Computed values

crystal  system  method  remark  result
the fourth transition state in the aqueous cleavage of the Si-O bond of Si(OH)3-OH by water (helped by NH3)  3 further explicit waters, etchant at 1 mol/L, associative path; at this point: Si-O breaks  B3LYP-D4/C-PCM  -  Si-O distance (bond to the leaving group) 2.342 Å; magnitude of the imaginary frequency 158 cm-1
first transition state in the aqueous cleavage of the Si-O bond of SiF-O at a corner of the prism Si6O9, on the edge between its two triangles, whose other corners bear H (a cluster model of SiO2) by acid hydrolysis with H3O⁺  3 further explicit waters, etchant at 1 mol/L, associative path; at this point: Si-O forms  B3LYP-D4/C-PCM  -  Si-O distance (bond to the leaving group) 1.631 Å; magnitude of the imaginary frequency 103 cm-1; Si-O distance (forming bond) 2.360 Å; angle between the forming bond and the bond to the leaving group 82 degrees
second intermediate of the Si(OH)F₂–OSiH₃ cluster (modelling SiO₂) during hydrolytic cleavage of its Si–O bond in water  2 further explicit waters, in pure water, associative path; at this point: adduct  B3LYP-D4/C-PCM  -  Si-O distance (bond to the leaving group) 1.873 Å
first transition state in the aqueous cleavage of the Si-O bond of Si(OSi(OH)3)F2-OSi(OH)3 (a cluster model of SiO2) by water (helped by H3PO4)  3 further explicit waters, etchant at 1 mol/L, associative path; at this point: Si-O forms  B3LYP-D4/C-PCM  -  Si-O distance (bond to the leaving group) 1.616 Å; magnitude of the imaginary frequency 182 cm-1; Si-O distance (forming bond) 2.282 Å; angle between the forming bond and the bond to the leaving group 80 degrees
the first intermediate in the aqueous cleavage of the Si-O bond of Si(OH)3-OC(O)CH3 (a cluster model of deposited SiO2) by HF  3 further explicit waters, etchant at 1 mol/L, associative path; at this point: adduct  B3LYP-D4/C-PCM  -  Si-O distance (bond to the leaving group) 1.889 Å; Si-F distance (new bond) 1.698 Å; angle between the new bond and the bond to the leaving group 178 degrees
transition state in the aqueous cleavage of the Si-O bond of Si(CH=CH2)(CH3)2-OSiH3 (a cluster model of a silylated oxide or low-k film) by water  3 further explicit waters, in pure water, direct path with no adduct; at this point: Si-O forms, Si-O breaks and 4 H transfers  B3LYP-D4/C-PCM  -  Si-O distance (bond to the leaving group) 2.045 Å; magnitude of the imaginary frequency 251 cm-1; Si-O distance (forming bond) 1.830 Å; angle between the forming bond and the bond to the leaving group 169 degrees
the intermediate in the aqueous cleavage of the Si-O bond of SiH2(SiH3)-OH (a cluster model of silicon) by water  3 further explicit waters, in pure water, associative path; at this point: adduct  B3LYP-D4/C-PCM  -  Si-O distance (bond to the leaving group) 1.854 Å
the second transition state in the aqueous cleavage of the Si-O bond of SiF2-O in the ring SiF2O(SiH2O) (a cluster model of strained SiO2) by water (helped by H3PO4)  3 further explicit waters, etchant at 1 mol/L, associative path; at this point: Si-O breaks and 2 H transfers  B3LYP-D4/C-PCM  -  Si-O distance (bond to the leaving group) 1.845 Å; magnitude of the imaginary frequency 618 cm-1
first transition state in the aqueous cleavage of the Si-O bond of Si(OSiH3)(OH)2-OH (a cluster model of SiO2) by HF with H3PO4  3 further explicit waters, etchant at 1 mol/L, its parts already together, associative path; at this point: Si-F forms and H transfer  B3LYP-D4/C-PCM  -  Si-O distance (bond to the leaving group) 1.656 Å; magnitude of the imaginary frequency 171 cm-1; Si-F distance (forming bond) 2.197 Å; angle between the forming bond and the bond to the leaving group 83 degrees
first transition structure for hydrolytic Si–O bond scission aided by H₃PO₄ in Si(OH)₃-OSi(OSiH₃)₃ (a molecular model of SiO₂) in aqueous medium  3 further explicit waters, etchant at 1 mol/L, associative path; at this point: Si-O forms  B3LYP-D4/C-PCM  -  Si-O distance (bond to the leaving group) 1.624 Å; magnitude of the imaginary frequency 154 cm-1; Si-O distance (forming bond) 2.224 Å; angle between the forming bond and the bond to the leaving group 84 degrees
transition state of the gas-phase reaction Hf(CH3O)3Cp + Si(OH)3(Si(OH)3) → Hf(Si(OH)3)(CH3O)2Cp + Si(OH)3(OCH3)  singlet path, step 1 of 2; second reactant: a molecular model of an oxygen vacancy, which is an Si-Si bond; surface modeled: silica  ωB97X-D3(BJ)  another of the model's groups binds in the highest saddle, which may lie too low  Si-O distance (bond that the reaction forms) 1.69 Å; Si-O Mayer bond order (bond that the reaction forms) 0.90
second intermediate in the aqueous cleavage of the Si-O bond of Si(OH)3-OH by water (helped by HF)  3 further explicit waters, etchant at 1 mol/L, associative path; at this point: adduct  B3LYP-D4/C-PCM  -  Si-O distance (bond to the leaving group) 1.792 Å
fourth transition state in the aqueous cleavage of the Si-O bond of SiF-O at a corner of the cube Si8O12, whose other corners bear H (a cluster model of SiO2) by HF2⁻  3 further explicit waters, etchant at 1 mol/L, associative path; at this point: Si-O breaks  B3LYP-D4/C-PCM  -  Si-O distance (bond to the leaving group) 2.826 Å; magnitude of the imaginary frequency 35 cm-1
the second transition state in the aqueous cleavage of the Si-O bond of SiF3-OSiF3 (a cluster model of SiO2) by water (helped by H3PO4)  3 further explicit waters, etchant at 1 mol/L, associative path; at this point: 2 H transfers  B3LYP-D4/C-PCM  -  Si-O distance (bond to the leaving group) 1.676 Å; magnitude of the imaginary frequency 548 cm-1
first intermediate in the aqueous cleavage of the Si-O bond of Si(CH2OH)(OH)2-OSiH3 (a cluster model of a low-k film or a silane's monolayer) by HF  3 further explicit waters, etchant at 1 mol/L, associative path; at this point: adduct  B3LYP-D4/C-PCM  -  Si-O distance (bond to the leaving group) 1.761 Å; Si-F distance (new bond) 1.793 Å; angle between the new bond and the bond to the leaving group 179 degrees
first intermediate along the pathway for aqueous Si–O cleavage by H₃PO₄ in SiO₂ modeled as the Si(OH)F₂-OSiH₃ cluster  no further explicit waters, etchant at 1 mol/L, associative path; at this point: adduct  B3LYP-D4/C-PCM  -  Si-O distance (bond to the leaving group) 1.632 Å